{"formula": "trisilylamine adsorbed on fluorinated monoclinic ZrO2(-111), with 18.0 F per nm²", "case": "0.75 intact molecules per nm²", "xc": "r2SCAN+rVV10", "remark": "not checked against measurements; the surface is metastable, as it has a lower form; a bond of the surface opens", "ΔE_ads (negative means binding) [eV]": -0.64}
{"formula": "gaseous Mo(cod)", "case": "name: (1,5-cyclooctadiene)molybdenum", "xc": "ωB97M-V//ωB97X-D3(BJ)", "remark": "a ground state's spin is unsure; spin-contaminated", "Mo(5s) character of the attached electron's orbital at the anion's equilibrium geometry [%]": 53, "Mo(4d) character of the attached electron's orbital at the anion's equilibrium geometry [%]": 22, "fraction of the relaxed anion's excess-electron orbital outside the occupied free-atom shells [%]": 19, "root-mean-square orbital radius r_rms of the excess electron (relaxed anion) [Å]": 2.7}
{"formula": "gas-phase dissociation Nb(OEt)2 → Nb(OEt) + OEt", "xc": "PBE0-D3(BJ)//ωB97X-D3(BJ)", "remark": "not checked against measurements; a structure keeps a stray imaginary mode", "BDE at 0 K [eV]": 4.95}
{"formula": "O-covered Ir(111) (0.25 ML, fcc sites, 2×2)", "case": "surface Ir atom (bonded to O and 9 Ir, and to Ge of the adsorbate; 1.2 Å below the adsorbate-free surface's top heavy atom; one of 3 alike) beside reacted GeCl4 (split into ClGe (on Ir) and 3 × Cl (on Ir)), surface coverage 0.98 nm⁻²", "xc": "r2SCAN on r2SCAN+rVV10 geometries", "remark": "other products may be lower", "Bader charge on Ir in the ground state [e]": 0.11, "final-state partial charge on Ir from Bader analysis, including the charge of the core hole [e]": -0.04}
{"formula": "2H-AlN", "case": "Si dopant on a N site (Si_N), charge +2, spin 3/2, about C3v symmetry, nucleus: Al with 4 N at 1.86 to 1.90 Å, 4.9 Å from the atom with the most spin, mean of 6 alike", "xc": "DD-PBE0 on HSE06 geometries", "²⁷Al quadrupolar coupling constant [MHz]": -3.65, "Voronoi spin population of the atom [electrons]": 0.006}
{"formula": "bare Cu(111)", "case": "C atom (in C6H15InN; bonded to 2 H, C and In) of reacted (3-dimethylaminopropyl)dimethylindium (split into C6H15InN (on Cu) and CH3 (on Cu)), coverage 1.14 per nm²", "xc": "r2SCAN+rVV10", "remark": "other products may be lower", "d_C-H [Å]": 1.10, "bond distance R(C–C) [Å]": 1.52, "d_C-In [Å]": 2.23, "z coordinate relative to the highest non-hydrogen atom of the slab without adsorbate [Å]": 3.6}
{"formula": "amorphous Al2O3 with 7.2 OH per nm²", "case": "trimethylgallium adsorbed on a full inhibitor layer of (dimethylamino)trimethylsilane (bound by SiMe3(NMe2) + H* → SiC3H9* + C2H7N; 2.7 per nm²), 1.11 nm² cell", "xc": "transition-state theory on optB88-vdW//r2SCAN+rVV10", "remark": "not checked against measurements; one patch of a glass that a learned potential made; the slab has a lower form; with estimated vibrations", "molecular desorption activation energy from the local Arrhenius slope at 250 °C [eV]": 0.65, "log10 of the rate coefficient for molecular desorption in s⁻¹ at 150 °C": 8.4, "log10 of the rate coefficient for molecular desorption in s⁻¹ at 250 °C": 9.9, "log10 of the rate coefficient for molecular desorption in s⁻¹ at 350 °C": 10.8}
{"formula": "R3m InGaZnO4 with 2.78% of the O atoms replaced by H (1.4×10²¹ cm⁻³)", "case": "crystal with Ga and Zn in separate layers, periodic array of neutral dopants, site beside 1 Ga and 3 Zn, at the undoped r2SCAN lattice, site symmetry m, no spin-orbit coupling", "xc": "r2SCAN meta-GGA", "remark": "the same calculation in HSE06 missed its lab check", "height of the Fermi level above the valence band top [eV]": 3.167, "energy upshift ΔE of the fundamental absorption edge [eV]": 1.431, "electron optical effective mass [m_e]": 0.519, "unscreened plasma frequency [eV]": 1.90}
{"formula": "isolated neutral Mg–Sb atom pair", "case": "energy: CM frame, scattering: classical, potential: repulsive part, state: lowest found", "xc": "scalar-relativistic r2SCAN", "remark": "not checked against measurements", "σMT(E = 100 eV) [Å²]": 3.80, "σMT(E = 300 eV) [Å²]": 2.28, "σMT(E = 1000 eV) [Å²]": 1.14}
{"formula": "Si(110) substrate with a SiO2 interfacial layer (IL) under HfO2", "case": "interface 3, the second interface of SiO2 with HfO2", "xc": "r2SCAN meta-GGA", "remark": "one small model of the interface; the same calculation in HSE06 missed its lab check", "VB offset (positive when the VBM of a-SiO2 lies above that of a-HfO2) [eV]": -0.58, "CBO, CBM of a-HfO2 minus CBM of a-SiO2 [eV]": -1.34}
{"formula": "non-crystalline In-Zn oxide of metal composition In:Zn = 1:1", "case": "In atom (bonded to 5 O and 1 H; to 5 O without the defect; 1.84 Å from the defect) at interstitial H (charge -1; as H on metal; nearest metals Zn at 1.7 Å, In at 1.8 Å, Zn at 2.5 Å, In at 2.8 Å and Zn at 3.3 Å)", "xc": "LAK on r2SCAN geometries", "remark": "such values missed their lab check, which had only other elements; a learned potential made the glass; usually not the lowest form at this charge", "¹¹⁵In nuclear quadrupole coupling constant (C_Q) [MHz]": 316}
{"formula": "Ta(NtBu)(NEt2)3 adsorbed on hydroxylated bixbyite Y2O3(111), with 3.1 bridging OH per nm²", "case": "0.52 intact molecules per nm²", "xc": "HSE06-D3//r2SCAN+rVV10", "remark": "not checked against measurements", "ΔE_ads (negative means binding) [eV]": -1.83}
{"formula": "non-crystalline InGaZnO4 formed by cooling at 270 kelvin per picosecond", "case": "O atom (bonded to 1 In, 1 Ga and 1 Zn; 2.73 Å from the defect) at an O vacancy holding one H (charge -1; as H on metal; the missing O was bonded to 1 In, 1 Ga and 2 Zn; nearest metals Zn at 1.8 Å, In at 2.0 Å, Ga at 2.2 Å, Zn at 2.3 Å and In at 3.4 Å)", "xc": "LAK on r2SCAN geometries", "remark": "such values missed their lab check; a learned potential made the glass; it may ionize in a larger cell; metals trap two of the electrons, and in HSE06 such forms are almost never as stable as charge +1; includes a lasting rearrangement of the glass", "C_Q(¹⁷O) [MHz]": 5.21}
{"formula": "monoclinic HfO2", "sg": "P21/c", "case": "interstitial Ru, net spin 1 μB at charge +1 and 0 μB at charge 0", "xc": "DD-r2SCAN", "remark": "the host also self-traps holes; such values missed their lab check", "free-to-bound emission linewidth at 0 K (hole capture in charge state 0) [eV]": 0.47}
{"formula": "carbon dangling bond back-bonded to three silicon atoms near the interface of Al2O3 with the (0001) face of 4H-SiC", "case": "1.0 Å into the 4H-SiC from interface 2, the C face, (000-1), of 4H-SiC against Al2O3, total charge +1, reaction: C-H → bare C + H in a nearby bond", "xc": "HISS + transition-state theory with a kT/h prefactor", "remark": "one path at one site in one model; the same calculation in HSE06 missed its lab check", "base-10 logarithm of the zero-point-corrected forward rate in s⁻¹ at 125 °C": -20.7, "base-10 logarithm of the zero-point-corrected forward rate in s⁻¹ at 400 °C": -6.8}
{"formula": "*CH3CHOH → *CH3COH + *H over Rh(111)", "xc": "rev-vdW-DF2", "remark": "this method missed its lab check", "forward activation barrier from the adsorbed reactant [eV]": 0.36}
{"formula": "clean Cu(111) surface versus an a-SiO2 surface with 4.1 OH groups per nm²", "case": "initial uptake of dichlorobis(cyclopentadienyl)hafnium with no inhibitor, P_prec = 10 Pa", "xc": "transition-state theory on r2SCAN+rVV10 (no better than guessing on published processes)", "remark": "this method missed its lab check on sticking probabilities; first steps on ideal surfaces, not a film's selectivity; one patch of a glass that a learned potential made; the limits are for a further step that takes 1 s or no time; the reference surface relaxed to a lower form; the slab has a lower form; this approach missed its lab check on selectivity; uptake on Cu(111) may be too high; uptake on SiO2 may be too low", "lower bound on the base-10 logarithm of the uptake rate on Cu(111) relative to SiO2 at 150 °C": -3.1, "lower bound on the base-10 logarithm of the uptake rate on Cu(111) relative to SiO2 at 250 °C": -2.4, "lower bound on the base-10 logarithm of the uptake rate on Cu(111) relative to SiO2 at 350 °C": -1.7, "upper limit of the log10 uptake-rate ratio Cu(111)/SiO2 at 150 °C": 2.0, "upper limit of the log10 uptake-rate ratio Cu(111)/SiO2 at 250 °C": 3.0, "upper limit of the log10 uptake-rate ratio Cu(111)/SiO2 at 350 °C": 3.4}
{"formula": "SiHF2(ads) → SiF2(ads) + H(ads) on Si-terminated IrSi(011) (axes b < a < c)", "xc": "rev-vdW-DF2", "remark": "this method missed its lab check; the barrier may be far too high, as the path may not begin at the reactant's lowest pose", "forward activation barrier from the adsorbed reactant [eV]": 0.45}
{"formula": "bare, unpassivated NiSi(010) (space group No. 62, Pnma setting, b shortest)", "case": "N atom (bonded to 2 H and C) of intact adsorbed aniline, surface coverage 0.89 nm⁻²", "xc": "RPBE ΔSCF on r2SCAN+rVV10 geometries", "remark": "not checked against measurements; the thin slab distorts; the surface is metastable, as it has a lower form", "core-level N 1s binding-energy shift (relative to N bonded to 2 H and C in gaseous aniline, after adding the adsorbate-free surface's work function) [eV]": -0.75}
{"formula": "the gas-phase dissociation SiH2(iPr) → SiH2 + iPr", "xc": "CCSD(T)//ωB97X-D3(BJ)", "remark": "not checked against measurements", "BDE at 0 K [eV]": 2.44}
{"formula": "clean Ru(0001)", "case": "reaction SiMe3(NHSiMe3) → C6H18NSi2* + H* (by C-H scission; SiMe3(NHSiMe3) = hexamethyldisilazane), at a gas pressure of 10 Pa, in a 1.01 nm² simulation cell", "xc": "transition-state theory on r2SCAN+rVV10", "remark": "this method missed its lab check on sticking probabilities; with estimated vibrations", "Arrhenius activation energy Ea with the adsorbed state as initial state, T = 250 °C [eV]": 0.16, "base-10 logarithm of the Arrhenius A factor for reaction from the adsorbed precursor state in s⁻¹ at 250 °C": 10.6, "base-10 logarithm of the unimolecular rate constant from the adsorbed state in s⁻¹ at 250 °C": 9.1, "log10 of the reverse rate constant in s⁻¹ at 250 °C": 0.0, "log10 of the probability of reaction per gas-surface collision at 250 °C": 0.0}
{"formula": "β-Ga2O3", "sg": "C2/m", "case": "Al on Ga's site next to interstitial O, charge +1, spin 1/2, on the Ga site with 6 O at a mean 2.00 Å, about C1 symmetry, nucleus: Ga with 4 O at 1.79 to 2.06 Å, 2.41 Å from the atom with the most spin", "xc": "PBEsol on HSE06 geometries", "CQ(⁶⁹Ga) [MHz]": 73.0, "Voronoi spin population of the atom [electrons]": -0.001}
{"formula": "Al/Ni-terminated NiAl(110) with adsorbed CH3NH2", "xc": "detailed balance with unit sticking on r2SCAN+rVV10//rev-vdW-DF2", "remark": "the same calculation in rev-vdW-DF2 missed its lab check on binding energies", "log10 of the rate constant for desorption in s⁻¹ at 200 °C": 4.8, "log10 of the rate constant for desorption in s⁻¹ at 300 °C": 6.8, "log10 of the rate constant for desorption in s⁻¹ at 400 °C": 8.1}
{"formula": "clean Si0.25Ge0.75(001)-2×1", "case": "band of the antisymmetric deformation of SiH3 bonded to Si (mixed with the scissor of SiH2 bonded to two Si; 3 modes per cell) at the reacting site after the step Si2H6(g) → Si2H5* + H* (at the two atoms of one dimer (bare Si and bare Si)), 2.5 nm² surface cell", "xc": "r2SCAN+rVV10", "remark": "the product may have lower forms", "proportion of the band due to the named motion [%]": 64}